{"formula": "Mg5CdO6", "sg": "C2/m, #12", "case": "Li_Cd", "xc": "r²SCAN with HSE06 band edges", "remark": "further charges may be stable", "zero phonon line (electron capture at charge 0) [eV]": 3.91, "relaxation energy (electron capture at charge 0) [eV]": 1.23, "mean phonon energy (electron capture at charge 0) [meV]": 64, "lower bound on the Huang Rhys factor (electron capture at charge 0)": 19.3, "classical barrier to nonradiative capture (electron capture at charge 0) [eV]": 1.45, "emission peak if radiative (electron capture at charge 0) [eV]": 2.67}
{"formula": "alpha-dibismuth trimolybdenum dodecaoxide", "case": "Mo_Bi, reduced coordinates (0.09, 0.13, 0.42), position 4e", "xc": "r²SCAN with HSE06 band edges", "remark": "further charges may be stable", "zero phonon line (hole capture at charge +2) [eV]": 1.98, "relaxation energy (hole capture at charge +2) [eV]": 0.99, "mean phonon energy (hole capture at charge +2) [meV]": 65, "classical barrier to nonradiative capture (hole capture at charge +2) [eV]": 0.25, "emission peak if radiative (hole capture at charge +2) [eV]": 0.99, "emission width at 300 K (hole capture at charge +2) [eV]": 0.65}
{"formula": "CaSn(BO3)2", "sg": "R-3, #148", "case": "V_B", "xc": "r²SCAN with HSE06 band edges", "remark": "further charges may be stable", "zero phonon line (electron capture at charge +1) [eV]": 3.19, "relaxation energy (electron capture at charge +1) [eV]": 2.64, "mean phonon energy (electron capture at charge +1) [meV]": 47, "lower bound on the Huang Rhys factor (electron capture at charge +1)": 56.5, "classical barrier to nonradiative capture (electron capture at charge +1) [eV]": 0.03}
{"formula": "ordered InAs0.5P0.5", "sg": "I-42d, #122", "case": "P_In", "xc": "r²SCAN+rVV10 with HSE06 band edges", "zero phonon line (hole capture at charge +1) [eV]": 0.62, "relaxation energy (hole capture at charge +1) [eV]": 0.23, "mean phonon energy (hole capture at charge +1) [meV]": 25, "lower bound on the Huang Rhys factor (hole capture at charge +1)": 8.9, "classical barrier to nonradiative capture (hole capture at charge +1) [eV]": 0.17, "emission peak if radiative (hole capture at charge +1) [eV]": 0.40}
{"formula": "Ba2CaTe3", "sg": "P-3m1, #164", "case": "V_Te, Wyckoff position 2d (1/3, 2/3, 0.86)", "xc": "r²SCAN+rVV10 with HSE06 band edges", "remark": "further charges may be stable", "zero phonon line (electron capture at charge +2) [eV]": 1.09, "relaxation energy (electron capture at charge +2) [eV]": 0.35, "mean phonon energy (electron capture at charge +2) [meV]": 16, "lower bound on the Huang Rhys factor (electron capture at charge +2)": 21.7, "classical barrier to nonradiative capture (electron capture at charge +2) [eV]": 0.40, "emission peak if radiative (electron capture at charge +2) [eV]": 0.74}
{"formula": "kesterite Ag2ZnGeSe4", "case": "V_Ge", "xc": "r²SCAN with HSE06 band edges", "remark": "further charges may be stable", "zero phonon line (electron capture at charge +1) [eV]": 0.75, "relaxation energy (electron capture at charge +1) [eV]": 0.64}
{"formula": "zinc blende ZnS", "case": "S_i", "xc": "r²SCAN with HSE06 band edges", "zero phonon line (electron capture at charge +1) [eV]": 2.73, "relaxation energy (electron capture at charge +1) [eV]": 0.36, "mean phonon energy (electron capture at charge +1) [meV]": 38, "lower bound on the Huang Rhys factor (electron capture at charge +1)": 9.4, "classical barrier to nonradiative capture (electron capture at charge +1) [eV]": 3.86, "emission peak if radiative (electron capture at charge +1) [eV]": 2.36}
{"formula": "α-aluminum oxide", "sg": "R-3c, #167", "case": "Ni_i", "xc": "r²SCAN with HSE06 band edges", "zero phonon line (hole capture at charge +1) [eV]": 4.65, "relaxation energy (hole capture at charge +1) [eV]": 1.52, "mean phonon energy (hole capture at charge +1) [meV]": 82, "lower bound on the Huang Rhys factor (hole capture at charge +1)": 18.6, "classical barrier to nonradiative capture (hole capture at charge +1) [eV]": 1.62, "emission peak if radiative (hole capture at charge +1) [eV]": 3.13}
{"formula": "silicon triboride", "sg": "Imma, #74", "case": "Ga_Si, Wyckoff position 8h (0, 0.15, 0.0)", "xc": "r²SCAN with HSE06 band edges", "remark": "further charges may be stable", "zero phonon line (electron capture at charge 0) [eV]": 1.09, "relaxation energy (electron capture at charge 0) [eV]": 0.23, "mean phonon energy (electron capture at charge 0) [meV]": 84, "lower bound on the Huang Rhys factor (electron capture at charge 0)": 2.7, "classical barrier to nonradiative capture (electron capture at charge 0) [eV]": 0.82, "emission peak if radiative (electron capture at charge 0) [eV]": 0.86}
{"formula": "wurtzite-kesterite Ag2ZnSiS4", "case": "Si_Zn", "xc": "r²SCAN with HSE06 band edges", "remark": "further charges may be stable", "zero phonon line (hole capture at charge +1) [eV]": 1.77, "relaxation energy (hole capture at charge +1) [eV]": 0.82, "mean phonon energy (hole capture at charge +1) [meV]": 33, "lower bound on the Huang Rhys factor (hole capture at charge +1)": 25.3, "classical barrier to nonradiative capture (hole capture at charge +1) [eV]": 0.27, "emission peak if radiative (hole capture at charge +1) [eV]": 0.95}
{"formula": "ordered In0.25Al0.75N", "sg": "Cm, #8", "case": "V_In", "xc": "r²SCAN with HSE06 band edges", "zero phonon line (electron capture at charge 0) [eV]": 1.79, "relaxation energy (electron capture at charge 0) [eV]": 0.47, "mean phonon energy (electron capture at charge 0) [meV]": 66, "lower bound on the Huang Rhys factor (electron capture at charge 0)": 7.2, "classical barrier to nonradiative capture (electron capture at charge 0) [eV]": 0.92, "emission peak if radiative (electron capture at charge 0) [eV]": 1.31}
{"formula": "Ba4Sn3O10", "sg": "I4/mmm, #139", "case": "Ba_Sn, on the 2a site, fractional coordinates 0, 0, 0", "xc": "r²SCAN with HSE06 band edges", "remark": "further charges may be stable", "zero phonon line (electron capture at charge -1) [eV]": 1.64, "relaxation energy (electron capture at charge -1) [eV]": 1.39, "mean phonon energy (electron capture at charge -1) [meV]": 44, "lower bound on the Huang Rhys factor (electron capture at charge -1)": 31.8, "classical barrier to nonradiative capture (electron capture at charge -1) [eV]": 0.01}